First-principles data

r2SCAN+rVV10 run on Mg3CdZn2Se6 (P1) finished: orientationally averaged effective hole mass (harmonic average) = 0.405 m0, ΔH_mix relative to Mg2ZnSe3 (Cc) and Cd2ZnSe3 (Cc) = 0.287 meV atom⁻¹
r2SCAN+D3(BJ) run on KLaTi2O6 (Imm2) finished: conduction-band effective mass = 0.90 m0
WC run on Ag2PdSn (P4/mmm) finished: DOS near EF (about ±0.4 eV) = 0.405 states/eV per atom
r2SCAN+D3(BJ)-ATM run on In3GaAl2N6 (P3m1), biaxial ε∥ = +1.2%, (0001) plane finished: ΔE vs. the undeformed cell = 3.710 meV atom⁻¹, average in-plane normal stress (+ tensile, − compressive) = 3.740 GPa
RS-DDH+SOC run on Ba6S5Te (C2/m), +2.25% shear strain between [001] and [010] finished: calculated lowest direct band-gap energy E_dir = 3.302 eV
r2SCAN+D3(BJ)-ATM run on GaPO2Se2 (P1) finished: calculated lowest direct band-gap energy E_dir = 3.159 eV
TASK run on Ag6N2O6SeS (R3) finished: calculated lowest direct band-gap energy E_dir = 1.905 eV
PBEsol run on Cu3Au-type Pd3Sn finished: lowest optical phonon frequency at Γ (imaginary shown as negative) = 114.5 cm-1
TASK run on CaMgGe (F-43m) finished: orientationally averaged effective hole mass (harmonic average) = 0.969 m0
optPBE-vdW run on Ta2VSi2Ge (Cmmm) finished: calculated band gap Eg = 0.00 eV
vdW-DF3-opt1 run on RhPt2Al3 (P4/mmm) finished: DOS near EF (about ±0.4 eV) = 0.400 states/eV per atom
r2SCAN run on Ba2TaNO3 (Cmcm) finished: mean atomic volume = 16.3 Å³ per atom
r2SCANh run on zinc-blende AlP (F-43m), biaxial ε∥ = +1%, (110) plane finished: calculated band gap Eg = 2.33 eV [experimental value: unstrained AlP (F-43m): band gap 2.45 eV (300 K)]
PBEsol run on BeCdSe2 (Cm), biaxial ε∥ = -1.5%, (010) plane finished: mean atomic volume = 21.4 Å³ per atom
optB88-vdW run on Ca2Sn3O8 (C2/m), +1% uniaxial strain parallel to [010] finished: ΔE vs. the undeformed cell = 0.671 meV atom⁻¹, σ (uniaxial, tension positive) = 1.499 GPa
SG4 run on InGa3As2P2 (Amm2) finished: frequency of the highest optical mode at Γ in the computed cell = 338.9 cm-1